Calculated properties

r²SCAN predicts that a Lu(Sc) center (8-fold site) in tetragonal Ni₂PtSc₃ (space group P4/mmm, tetragonal) (1 in every 12 substituted) has a N(E) within ~0.4 eV of EF of 0.616 states/eV per atom. r2SCAN+SOC gives a Hf(Ti) center in cubic Cu₄PtTi (space group F-43m, cubic) (1 in every 4 substituted) a N(E) within ~0.4 eV of EF of 0.453 states/eV per atom. HSE predicts that Si substituting for Nb in delta′-NbN (space group P63/mmc) (1 in 18) has a N(E) within ~0.4 eV of EF of 0.172 states/eV per atom. BLYP predicts that orthorhombic LaNiO₄Sr (space group Cmcm, orthorhombic) has a N(E) within ~0.4 eV of EF of 0.188 states/eV per atom. r²SCAN gives Fe substituting for Ru in TaRuPd2 (space group P4/mmm) (1 in 8) a N(E) within ~0.4 eV of EF of 0.539 states/eV per atom, a spin polarization near the Fermi level of -14.24 %, a net spin magnetic moment per cell of 3.826 μ_B and a maximum site-projected spin moment of 3.050 μ_B. HSE predicts that a Ge(Nb) center in triclinic Cu₃Nb₂O₈ (space group P-1, triclinic) (1 in every 4 substituted) (remark: not the ground state) has a N(E) within ~0.4 eV of EF of 0.028 states/eV per atom, a spin polarization near the Fermi level of 96.74 %, a net spin magnetic moment per cell of 5 μ_B and a maximum site-projected spin moment of 0.760 μ_B. GGA-PBEsol gives a Ba(Sr) center in tetragonal CoGa₅Sr (space group P4/mmm, tetragonal) (1 in every 4 substituted) a N(E) within ~0.4 eV of EF of 0.446 states/eV per atom. HISS predicts that a Pt(Rh)⁰ center (next to 3 Ga, 1 Pt and 8 Rh) in monoclinic GaPtRh₆ (space group C2/m, monoclinic) (calculated in a cell of 32 atoms) has a N(E) within ~0.4 eV of EF of 0.692 states/eV per atom. rev-vdW-DF2 predicts that a Sr(Ba) center (site 2 of 2) in trigonal Ba₃O₉ScZr₂ (space group P-3m1, trigonal) (1 in every 6 substituted) has a N(E) within ~0.4 eV of EF of 0.607 states/eV per atom. LDA gives a Cuᵢ⁰ center in orthorhombic Se₃TaTeW (space group Imm2, orthorhombic) (calculated in a cell of 24 atoms) a N(E) within ~0.4 eV of EF of 0.301 states/eV per atom. HSE predicts that a Cd(Ru) center in rutile-type O₂Ru (6.25% Cd doping) has a N(E) within ~0.4 eV of EF of 0.280 states/eV per atom. HSE predicts that a neutral Bi-on-As antisite in Ga4AsBi3 (space group P-43m) (32-atom cell) has a N(E) within ~0.4 eV of EF of 0.034 states/eV per atom.